Computed values

With PBE0-D3(BJ), we obtain for the gas-phase reaction [Nb(NH2)5]2 → 2 Nb(NH2)5 (remark: not checked against measurements) a dissociation enthalpy at 298 K of 115.1 kJ/mol and a reaction entropy at 298 K and 1 bar of 234 J/(mol K).
Calculations on one P atom filling a single Ta vacancy 3.3 Å beneath the Si-terminated (10-12) facet of TaSi₂ (P relaxes off the site) with r²SCAN+rVV10 on rescaled rev-vdW-DF2 geometries (remark: the same calculation in rev-vdW-DF2 missed its lab check on pure metals; metastable, as a structure with a displaced host atom lies lower) yield a substitution energy of P for Ta (P referenced to gas-phase PH₃ minus 3/2 H₂, Ta to solid Ta) of 3.55 eV.
Calculations on the gas-phase reaction Ir(MeCp)(cod) → Ir(cyclo[CH2CH2CHCHCH2CHCHCH])(MeCp) + H (cod: 1,5-cyclooctadiene) with ωB97M(2)//PBE0-D3(BJ) (remark: not checked against measurements) yield a ΔH_298K of reaction of 385.6 kJ/mol.
With ωB97M-V//ωB97X-D3(BJ), we obtain for gaseous VCl2(SMe) (name: dichloro(methanethiolato)vanadium) (remark: not checked against measurements) an electron affinity (adiabatic) of 2.65 eV.
Calculations on layered hexagonal (held flat) GaN with Sc on 33.3% of the cation sites (stress-free, one quasi-random Ga32Sc16N48 cell) with r²SCAN+rVV10 yield an effective CN of Ga of 4.0, a mean bond distance of Ga to its bonded neighbours of 1.999 Å, an effective CN of Sc of 4.7, a mean bond distance of Sc to its bonded neighbours of 2.124 Å, an effective CN of N of 4.2 and a mean bond distance of N to its bonded neighbours of 2.038 Å.
Calculations on a Ga atom (neighbours O at 1.90, 1.92, 1.94 and 2.07 Å; nearest metal Ga at 2.84 Å; 1.86 Å from the defect) with the most spin in its sphere at an O vacancy (charge +1; the missing O was bonded to 3 In and 1 Ga; nearest metals Ga at 1.9 Å, In at 2.3 Å, In at 2.6 Å, In at 2.6 Å and Ga at 3.2 Å) in amorphous In-Ga-Zn oxide (In:Ga:Zn = 1:4:1) with HSE06 on r²SCAN geometries (remark: a learned potential made the glass; this form is never the stable one in HSE06) yield a s-projected atomic spin population (PAW sphere) of 0.072 electrons, a p-projected spin density integrated over the atomic PAW sphere of 0.059 electrons and a d component of the site-projected spin magnetisation (PAW sphere) of 0.009 electrons.
With ωB97M-V//ωB97X-D3(BJ), we obtain for Cl atom loss from gas-phase ScCl₃(AsH₃)⁻ to give ScCl₂(AsH₃)⁻ (remark: not checked against measurements; a ground state's spin is unsure) a ΔE of dissociation at 0 K of 5.67 eV.
Calculations on the ligand-exchange equilibrium [Ga(H₂O)₆]³⁺ + C₂H₃O₃⁻ ⇄ [Ga(C₂H₃O₃)(H₂O)₄]²⁺ + 2 H₂O in aqueous medium (ligand, in any protonation state: glycolate) with r²SCAN-D4/SMD//B3LYP-D4 with no outer waters (remark: the same calculation in ωB97M-V/SMD missed its lab check; the method's mean absolute error on like measurements is 8.8 log units) yield a binding constant expressed as log10 K at 25 °C of 11.6.
Calculations on a free-standing 0.4 nm thick (010) film of Ru2Si in Pnma (2 atomic layers) with PBEsol + non-self-consistent spin-orbit coupling on rescaled r²SCAN geometries yield a DOS at EF of 0.713 states/(eV atom).
With r²SCAN with HSE06 band edges, we obtain for Mo in an interstitial position in rhombohedral YOF in R-3m (with the pure elements as reservoirs) (remark: a lower state may be missing; not checked against measurements) a defect formation energy with EF halfway between the VBM and CBM of 4.28 eV and an equilibrium charge state for a mid-gap Fermi level of 2 e.
With transition-state theory on r²SCAN+rVV10, we obtain for the reaction Hf(OtBu)4 → C16H35HfO4* + H* (by C-H scission; Hf(OtBu)4 = tetrakis(tert-butoxo)hafnium) at a full inhibitor layer of acetylacetone (enol) (bound by Hacac → C5H7O2* + ½ H2; 2.7 per nm²) on bare W(110) (1.48 nm² cell, gas at 10 Pa) (remark: not checked against measurements; with estimated vibrations) an Arrhenius activation energy at 250 °C, relative to the adsorbed state of 2.48 eV, a log10 of the pre-exponential factor for the reaction from the adsorbed state in s⁻¹ at 250 °C of 9.7, a log10[k(250 °C)/s⁻¹] for the adsorbed precursor state reacting of -14.1, a log10(k_−1/s⁻¹) for the reverse step at 250 °C of 11.4 and a base-10 logarithm of the reactive sticking coefficient, 250 °C of -27.6.
With ωB97X-D3(BJ), we obtain for the gas-phase reaction SiCl3(CH2CH2CH3) + SiH(OSiH3)3 → Si(OSiH3)3(SiCl2(CH2CH2CH3)) + HCl (second reactant: a molecular model of a hydride; surface modeled: silica) an entropy of reaction at 298 K and 1 bar of -40.6 J/(mol K) and a zero-point energy correction to the reaction enthalpy of -5.8 kJ/mol.